Computed values

Cu2ZrTe2S (C2/m, monoclinic)
functional: r2SCAN
electrons per atom (filled shells, Cu 3d): 9.7
band centre from the valence band top (filled shells, Cu 3d): -3.02 eV
electrons per atom (filled shells, Zr 4d): 2.9
band centre from the valence band top (filled shells, Zr 4d): -3.44 eV
electrons per atom (filled shells, Te 5s): 1.8
band centre from the valence band top (filled shells, Te 5s): -11.79 eV

TaRu2Te6 (C2/m, monoclinic)
functional: r2SCAN+rVV10
electrons per atom (filled shells, Te 5p): 4.1
band centre from the Fermi level (filled shells, Te 5p): -3.53 eV

TiGaAl2 (P4/mmm, tetragonal)
functional: r2SCAN
electrons per atom (filled shells, Ti 3d): 3.2
band centre from the Fermi level (filled shells, Ti 3d): -2.20 eV
electrons per atom (filled shells, Ga 4s): 1.0
band centre from the Fermi level (filled shells, Ga 4s): -7.51 eV
electrons per atom (filled shells, Ga 4p): 2.3
band centre from the Fermi level (filled shells, Ga 4p): -4.35 eV

C8H5Br2NO4 (P21/c, monoclinic)
functional: r2SCAN+rVV10
electrons per atom (filled shells, C 2p): 2.6
band centre from the valence band top (filled shells, C 2p): -5.23 eV
electrons per atom (filled shells, H 1s): 0.7
band centre from the valence band top (filled shells, H 1s): -5.53 eV
electrons per atom (filled shells, O 2p): 4.4
band centre from the valence band top (filled shells, O 2p): -3.66 eV

La2Au3InGa4 (P-4m2, tetragonal)
functional: r2SCAN
electrons per atom (filled shells, In 5s): 1.0
band centre from the Fermi level (filled shells, In 5s): -6.29 eV
electrons per atom (filled shells, In 5p): 2.1
band centre from the Fermi level (filled shells, In 5p): -3.66 eV
electrons per atom (filled shells, Ga 4s): 1.2
band centre from the Fermi level (filled shells, Ga 4s): -6.58 eV

Ca3La2Ru2 (C2/m, monoclinic)
functional: r2SCAN
electrons per atom (filled shells, La 5d): 2.4
band centre from the Fermi level (filled shells, La 5d): -1.71 eV
electrons per atom (filled shells, La 4f): 0.3
band centre from the Fermi level (filled shells, La 4f): -1.49 eV
electrons per atom (filled shells, Ru 4d): 7.7
band centre from the Fermi level (filled shells, Ru 4d): -1.66 eV

La3Ni2Ru4 (P-1, triclinic)
functional: r2SCAN
electrons per atom (filled shells, Ru 4d): 7.3
band centre from the Fermi level (filled shells, Ru 4d): -2.28 eV

KCu2VBr8 (P-1, triclinic)
functional: r2SCAN+rVV10
electrons per atom (filled shells, Br 4p): 5.4
band centre from the valence band top (filled shells, Br 4p): -2.64 eV

MoFeRuZn (F-43m, cubic)
functional: r2SCAN
electrons per atom (filled shells, Zn 3d): 9.9
band centre from the Fermi level (filled shells, Zn 3d): -7.38 eV

KYCdCl6 (P-31c, trigonal)
functional: r2SCAN+rVV10
electrons per atom (filled shells, K 3p): 6.0
band centre from the valence band top (filled shells, K 3p): -10.81 eV
electrons per atom (filled shells, Y 4d): 1.6
electrons per atom (filled shells, Cd 4d): 10
band centre from the valence band top (filled shells, Cd 4d): -6.13 eV
electrons per atom (filled shells, Cl 3p): 5.6

Ag2ScSn3Te6 (C2/m, monoclinic)
functional: r2SCAN+rVV10
electrons per atom (filled shells, Ag 4d): 9.9
band centre from the Fermi level (filled shells, Ag 4d): -4.22 eV
electrons per atom (filled shells, Sc 3d): 1.7
band centre from the Fermi level (filled shells, Sc 3d): -2.43 eV
electrons per atom (filled shells, Sn 5s): 1.8
band centre from the Fermi level (filled shells, Sn 5s): -6.23 eV

La8GeAs3Se4 (R-3m, rhombohedral)
functional: r2SCAN+rVV10
electrons per atom (filled shells, La 5d): 2.0
electrons per atom (filled shells, La 4f): 0.2
band centre from the Fermi level (filled shells, La 4f): -2.24 eV
electrons per atom (filled shells, Ge 4s): 1.3
band centre from the Fermi level (filled shells, Ge 4s): -7.70 eV
electrons per atom (filled shells, Ge 4p): 3.0

Ni2Si (P4/nmm)
functional: r2SCAN
electrons per atom (filled shells, Ni 3d): 8.9
band centre from the Fermi level (filled shells, Ni 3d): -2.69 eV
electrons per atom (filled shells, Si 3p): 3.1
band centre from the Fermi level (filled shells, Si 3p): -4.94 eV

MgNiIn2 (Cmcm)
functional: r2SCAN
electrons per atom (filled shells, Ni 3d): 9.0
band centre from the Fermi level (filled shells, Ni 3d): -1.70 eV
electrons per atom (filled shells, In 5s): 1.2
band centre from the Fermi level (filled shells, In 5s): -5.92 eV
electrons per atom (filled shells, In 5p): 2.6
band centre from the Fermi level (filled shells, In 5p): -3.34 eV

Rh2GeSb (P21/m, monoclinic)
functional: r2SCAN
electrons per atom (filled shells, Sb 5s): 1.6
band centre from the Fermi level (filled shells, Sb 5s): -10.25 eV
electrons per atom (filled shells, Sb 5p): 3.1
band centre from the Fermi level (filled shells, Sb 5p): -4.25 eV

Zr2VIr3 (P63/mmc, hexagonal)
functional: r2SCAN
electrons per atom (filled shells, Zr 4d): 3.0
band centre from the Fermi level (filled shells, Zr 4d): -2.68 eV
electrons per atom (filled shells, V 3d): 3.9
band centre from the Fermi level (filled shells, V 3d): -2.34 eV
electrons per atom (filled shells, Ir 5d): 7.9
band centre from the Fermi level (filled shells, Ir 5d): -3.59 eV

CoSi3P3 (P21, monoclinic)
functional: r2SCAN
electrons per atom (filled shells, Co 3d): 8.0
band centre from the valence band top (filled shells, Co 3d): -1.61 eV
electrons per atom (filled shells, Si 3p): 2.6
electrons per atom (filled shells, P 3p): 3.6
band centre from the valence band top (filled shells, P 3p): -3.77 eV

Dy4Zn5Ge6 (Cmc21, orthorhombic)
functional: r2SCAN
electrons per atom (filled shells, Dy 5d): 2.3
band centre from the Fermi level (filled shells, Dy 5d): -3.15 eV
electrons per atom (filled shells, Zn 3d): 9.9
band centre from the Fermi level (filled shells, Zn 3d): -8.06 eV
electrons per atom (filled shells, Ge 4s): 1.5
band centre from the Fermi level (filled shells, Ge 4s): -9.20 eV

C14H12F2MnO6 (P21/c, monoclinic)
functional: r2SCAN+rVV10
electrons per atom (filled shells, O 2p): 4.8
band centre from the valence band top (filled shells, O 2p): -4.99 eV
electrons per atom (filled shells, F 2p): 5.0
band centre from the valence band top (filled shells, F 2p): -6.95 eV

ZrRuSb (F-43m)
functional: r2SCAN
electrons per atom (filled shells, Sb 5p): 3.5
band centre from the Fermi level (filled shells, Sb 5p): -3.17 eV

TlLaSiSe4 (P21, monoclinic)
functional: r2SCAN+rVV10
electrons per atom (filled shells, Si 3p): 2.3
electrons per atom (filled shells, Se 4p): 4.5
band centre from the valence band top (filled shells, Se 4p): -1.82 eV

BaZnSn4 (Cmcm)
functional: r2SCAN
electrons per atom (filled shells, Ba 5p): 6.0
band centre from the Fermi level (filled shells, Ba 5p): -14.06 eV
electrons per atom (filled shells, Zn 3d): 10
band centre from the Fermi level (filled shells, Zn 3d): -7.39 eV
electrons per atom (filled shells, Sn 5s): 1.6
band centre from the Fermi level (filled shells, Sn 5s): -7.07 eV

Li4ZnAl3 (P-4m2, tetragonal)
functional: r2SCAN
electrons per atom (filled shells, Zn 3d): 10
band centre from the Fermi level (filled shells, Zn 3d): -7.51 eV
electrons per atom (filled shells, Al 3p): 2.9
band centre from the Fermi level (filled shells, Al 3p): -2.58 eV

CsLiNp2Se4 (Cmcm, orthorhombic)
functional: r2SCAN+rVV10
electrons per atom (filled shells, Cs 5p): 6.0
band centre from the valence band top (filled shells, Cs 5p): -8.77 eV
electrons per atom (filled shells, Np 6d): 1.9
electrons per atom (filled shells, Np 5f): 4.2
band centre from the valence band top (filled shells, Np 5f): -0.73 eV
electrons per atom (filled shells, Se 4p): 4.7